Q: What does HISS give for V_Ga near the Al2O3/In0.5Ga0.5As(001) interface with As termination (2.4 Å into the In0.5Ga0.5As from interface 1, the upper As-terminated (001) face of In0.5Ga0.5As against Al2O3, at a site bonded to 4 As, Fermi level at the VBM of In0.5Ga0.5As, against α-Ga) (remark: one site in one model; the defect moves or rebonds away from this site; a hybrid's energy for a metal is a doubtful reference; not checked against measurements)?
A: The formation energy (charge +1) is 1.97 eV.

Q: What does r2SCAN meta-GGA give for the Cr interstitial (Cr_i) in zirconium (P6_3/mmc) (remark: not checked against measurements)?
A: The solution energy (against bulk Cr) is 2.36 eV.